According to r2SCAN, diffusion of the B interstitial or interstitialcy along the Σ9 (221)[1-10] symmetric tilt grain boundary in diamond-cubic Si (defect charge 0) (remark: not checked against measurements; a filled level lies in the conduction band, so the defect's own charge may not be the cell's) has a lowest activation energy for migration along the boundary minus that in the bulk of 0.81 eV and a migration barrier in the easiest direction minus the bulk's, plus the segregation energy of -0.22 eV. According to harmonic transition-state theory on RPBE//rev-vdW-DF2, CH2CH2NH2* → CHCH2NH2* + H* on Co/Si-terminated CoSi2(110) has a log10 of the forward rate constant in s⁻¹ at 200 °C of 4.1, a log10 of the forward rate constant in s⁻¹ at 300 °C of 5.6, a log10 of the forward rate constant in s⁻¹ at 400 °C of 6.8 and a log10 of the reverse rate constant in s⁻¹ at 300 °C, per site at unit coverages of 7.7. At the HSE06 level, an Al vacancy near the interface of Si3N4 on the polar faces of Al0.25Ga0.75N (1.4 Å into the Al0.25Ga0.75N from interface 2, the N face, (000-1), of Al0.25Ga0.75N against Si3N4, at a site bonded to 4 N) (remark: one site in one model; a metastable level; includes a wider rearrangement of the stack; not converged with the cell's size; this method missed its lab check) shows a defect transition level (+1/-2) above EV of Al0.25Ga0.75N of 2.00 eV. According to LAK on r2SCAN geometries, heavily Re-doped In2O3 (Ia-3) with 3.12% substitution on the In sublattice (9.5×10²⁰ cm⁻³) (charge-neutral periodic doping, site bonded to 6 oxygen atoms, cell fixed to the undoped r2SCAN lattice, dopant site symmetry -3, no spin-orbit interaction) (remark: the same calculation in HSE06 missed its lab check) has a Fermi level position above the VBM of 3.131 eV, a blue shift of the absorption edge of 1.221 eV, an optical (conductivity) effective mass of electrons of 0.406 m_0 and an intraband plasma frequency of 1.80 eV. According to ωB97M-V/C-PCM//B3LYP-D4, the breaking of the Ti-O bond in a cluster model of TiO2, TiF3-OTi(OH)3, on reaction with OH⁻ in the aqueous phase (3 additional explicit water molecules, 1 M etchant, hydrolysis) (remark: this method missed its lab check; rough, as its top isn't a saddle; the metal has fewer neighbors than in many solids, so may react far more easily than its film; the metal may hold too few waters; ωB97M-V's barriers on metals are below measured ones; forms with a further bridge, which can be much lower, were left out) has a ΔG‡ at 25 °C (maximum rise in G from the reactants or any prior minimum) of 41.1 kJ mol⁻¹ and a log10 of the Eyring rate constant per bond (s⁻¹) at 25 °C and 1 M etchant of 5.6. According to harmonic transition-state theory on r2SCAN+rVV10//rev-vdW-DF2, the reaction Al(hfac)I* → AlI* + hfac* on Al/Cu-terminated θ-CuAl2(101) (hfac: hexafluoroacetylacetonate) (remark: the same calculation in rev-vdW-DF2 missed its lab check on barriers; the surface itself rearranges) has a log10 of the forward rate constant in s⁻¹ at 200 °C of -1.6, a log10 of the forward rate constant in s⁻¹ at 300 °C of 1.1, a log10 of the forward rate constant in s⁻¹ at 400 °C of 2.9 and a log10 of the reverse rate constant in s⁻¹ at 300 °C, per site at unit coverages of 7.1. According to r2SCAN on r2SCAN+rVV10 geometries, a C atom (bonded to H, N and C; one of 2 alike) of intact adsorbed pyridine on bare (10-10) face of GaN (surface coverage 1.01 nm⁻²) has a ground-state QTAIM charge of C of 0.46 e and a CLS_max − CLS_min for C 1s over like atoms (initial state) of 0.11 eV. According to HSE06 on r2SCAN+rVV10 geometries, aluminum and chlorine co-doped monoclinic ZrO2 (P21/c) with cation-site and anion-site dopant fractions of 3.12% and 1.56% respectively (0 GPa, Zr31AlO63Cl quasirandom supercell, single configuration) (remark: not checked against measurements) has a relative energy (polar Pca2_1 phase = 0) of -59.4 meV per formula unit. At the r2SCAN+rVV10 level, a surface Zr atom (bonded to 6 O, and to O of the adsorbate; 1.6 Å below the adsorbate-free surface's top heavy atom) beside intact adsorbed W(CO)6 on OH-terminated m-ZrO2(-111) (4.5 bridging OH nm⁻²) (surface coverage 0.75 nm⁻²) shows a shortest Zr–O bond of 1.99 Å, a maximum Zr–O bond length of 2.32 Å and an interatomic distance of the Zr-O bond (substrate to adsorbate) of 2.61 Å. According to ωB97M-V/SMD//B3LYP-D4, the aqueous oxidation of the Si-H bond of an edge Si(OH)-H group on an H-capped ten-atom silicon cage modelling the Si(100) face, by H2O2 with NH3 (1 mol dm⁻³ preassociated etchant, 3 further water molecules treated explicitly, oxidation in more than one elementary step) (remark: this method missed its lab check; probably too high, as this functional overestimates saddles with a long O-O bond) has an in vacuo electronic energy contribution to the free energy of activation at 25 °C of 10.8 kJ mol⁻¹, a contribution of implicit solvation to the free energy of activation at 25 °C of 3.4 kJ mol⁻¹, a zero-point energy contribution to the Gibbs free energy of activation at 25 °C of 7.0 kJ mol⁻¹, a thermal enthalpy contribution to ΔG‡ at 25 °C of -1.8 kJ mol⁻¹ and an activation entropy term −TΔS‡ at 25 °C of 62.8 kJ mol⁻¹. According to r2SCAN+rVV10 on rev-vdW-DF2 geometries, an ordered monolayer of the carboxylic acid C9H18O2 (R-COOH → RCOO* + ½ H2, R = octyl) on bare Ni(111) (3.85 molecules per nm², 1 per cell) (remark: not checked against measurements) has a grafting energy per molecule from the vapour onto the ungrafted surface (favourable when negative) of -1.78 eV and a bare-substrate work function of 5.03 eV. At the DD-r2SCAN level, H at an interstitial site neighboring a Sc dopant on an Al site in AlN (overall spin moment 0 μB when the defect charge is +1, 1 μB when it is 0, metastable arrangement when it is +1) (remark: one charge is never the lowest (negative U); such values missed their lab check) shows an E_rel (q = +1, from the q = 0 geometry) of 3.75 eV and an E_rel (q = 0, from the q = +1 geometry) of 1.55 eV. At the ωB97M-V/SMD//B3LYP-D4 level, the second transition state in the aqueous oxidation of the Si-Si bond of Si(OH)3-Si(OH)3 (a cluster model of silicon) by HO2⁻ (3 further explicit waters, etchant at 1 mol/L, multistep oxidation; at this point: Si-O forms, Si-Si breaks, O-O breaks and 2 H transfers) shows a Wiberg bond index (WBI) for the Si-Si bond to the departing group of 0.62, an intrinsic atomic orbital partial charge on the central silicon atom of 1.44 e, an IAO-derived partial atomic charge on the Si being displaced of 1.51 e and a Wiberg bond order of the Si–O bond being formed of 0.21. At the LAK on r2SCAN geometries level, a Zn atom (bonded to 5 O; 2.66 Å from the defect) at an O vacancy holding two H (charge +2; as one H on metal and a hydroxyl; the missing O was bonded to 3 Ga and 1 Zn; nearest metals Ga at 1.8 Å, Ga at 2.0 Å, Ga at 2.4 Å, Zn at 2.7 Å and Ga at 3.5 Å) in amorphous indium gallium zinc oxide with an atomic ratio of In:Ga:Zn = 1:4:1 (remark: such values missed their lab check; a learned potential made the glass) shows a C_Q(⁶⁷Zn) of -28.9 MHz. According to HSE06, a Lu dopant on a Hf site neighboring an In dopant on a Hf site in m-HfO2 (charge -1, spin 1/2, about C1 symmetry, nucleus: O with 1 Hf at 2.10 Å, 1 Lu at 2.23 Å and 1 In at 2.28 Å, with the most spin) (remark: this charge is never the stable one) has an isotropic hyperfine parameter a for ¹⁷O of -42.9 MHz, a ¹⁷O dipolar hyperfine coupling T (A∥ = a_iso + 2T) of -124 MHz, a quadrupolar coupling constant χ of oxygen-17 of -14.9 MHz, an asymmetry parameter of the electric-field-gradient (EFG) tensor of 0.13, a Voronoi spin population of the atom of 0.843 electrons and a site-projected net spin of s character (PAW sphere) of 0.011 electrons. According to DD-PBE0 on HSE06 geometries, a Li dopant on a Ga site neighboring a Hf dopant on a Ga site in monoclinic Ga2O3 (charge 0, spin 1/2, on the Ga site with 6 O at a mean 2.00 Å and the Ga site with 6 O at a mean 2.00 Å, about C1 symmetry, nucleus: Ga with 6 O at 1.93 to 2.06 Å, 2.06 Å from the atom with the most spin) (remark: the isotropic part lacks core polarization) has a ⁶⁹Ga isotropic hyperfine coupling of -43.8 MHz and a dipolar hyperfine coupling T(⁶⁹Ga) (A∥ = A_iso + 2T) of -0.46 MHz. At the ωB97M-V without VV10//ωB97X-D3(BJ) level, gaseous P(NEt2)2(OH) (name: bis(diethylamino)(hydroxy)phosphine) shows a permanent dipole moment (PDM) of 0.79 D. According to r2SCAN+rVV10 with HSE06 band edges, Bi on Sb's site in GaAlSb2 (space group P-4m2) (an ordered alloy, with the pure elements as reservoirs) (remark: not checked against measurements) has an energy of defect formation with the Fermi level at the gap centre of 0.52 eV and a thermodynamically stable charge state at EF = E_VBM + Eg/2 of 0.00 e. At the binary-encounter-Bethe (BEB) theory on G0W0 levels//ωB97X-D3(BJ) level, gaseous CS2 (name: carbon disulfide) (remark: not checked against measurements) shows a Maxwellian EII rate coefficient at kT_e = 2 eV of 3.1e-16 m³/s, a Maxwellian EII rate coefficient at kT_e = 3 eV of 2.4e-15 m³/s, a Maxwellian EII rate coefficient at kT_e = 5 eV of 1.5e-14 m³/s and a Maxwellian EII rate coefficient at kT_e = 10 eV of 7e-14 m³/s. According to RPBE, diffusion of the pair of substitutional Ru and a vacancy on Rh sites along the Σ3 (111)[1-10] symmetric tilt grain boundary in CsCl-type RhAl (remark: not checked against measurements) has an Em along [1-10] of 2.39 eV, an Em along [11-2] of 2.39 eV, a lowest activation energy for migration along the boundary minus that in the bulk of -1.37 eV and a migration barrier in the easiest direction minus the bulk's, plus the segregation energy of -1.39 eV. According to r2SCAN, interstitial He at the Si core of the Frank partial of vacancy type in SiC (space group P63mc) (4H polytype, Burgers vector 1/4[0001], line along ⟨11-20⟩, fault plane (0001), lowest core structure found, one defect per 12.3 Å of line) (remark: this method missed its lab check in Si; the clean core has a lower form, which was corrected for) has a segregation energy to the dislocation with EF at VBM + 0.57 eV, sign chosen so that positive means attraction of 1.42 eV and a segregation energy to the dislocation with EF at VBM + 1.74 eV, sign chosen so that positive means attraction of 1.42 eV. At the HSE06 on r2SCAN geometries level, Zn2SnO4 (P4122) doped with 1.5×10^21 cm^-3 Ta on Sn sites (12.5% substitution) (periodic dopants in the neutral charge state, lattice vectors of the r2SCAN-relaxed undoped host, spin-orbit effects omitted) (remark: not checked against measurements) shows a Fermi level referenced to the CBM in the charged, jellium-compensated undoped cell with as many conduction electrons of 1.439 eV. At the optB88-vdW//rev-vdW-DF2 level, the Al(CH3) adlayer on the Al-terminated NiAl(100) surface (in-plane cell area 1.0 nm²) (remark: not checked against measurements; at best metastable in rev-vdW-DF2; a forced packing, past saturation) shows an E_form per adsorbate (mean, 11.0 nm⁻², reference states Al(s), CH4(g), H2(g)) of 0.44 eV. At the LAK on r2SCAN geometries level, an O atom (bonded to 3 Ga; 1.66 Å from the defect) at an O vacancy with two H 4.0 and 5.8 Å away (charge +2; as one H on metal and a hydroxyl; the missing O was bonded to 3 Ga; the metals nearest to the vacant site are Ga at 2.1 Å, Ga at 2.2 Å, Ga at 2.6 Å, Ga at 2.8 Å and Ga at 3.0 Å) in amorphous In-Ga-O with In:Ga = 1:5 (remark: such values missed their lab check; a learned potential made the glass; includes a lasting rearrangement of the glass) shows a ¹⁷O C_Q of -3.43 MHz.